* tetragonal Sr2As [I4/mmm], Bi_As center, substituted fraction x = 1/10: PET-OMat-S (machine-learned potential) substitution energy 0.5 eV
* rhombohedral SnZrCl6 [R-3], Sb_Sn center, substituted fraction x = 1/4: PET-OMat-S (machine-learned potential) substitution energy 1.7 eV
* SnSi6C2Ge5 [R3m], Ga substituting for Si (site 5 of 6), 1 in 18: r2SCAN substitution energy 0.2 eV
* tetragonal Sn2Ge5Si5 [P-4m2], Ga_Sn center, substituted fraction x = 1/4: SCAN (remark: doubtful: it includes the strain energy of another functional's geometry) substitution energy -0.1 eV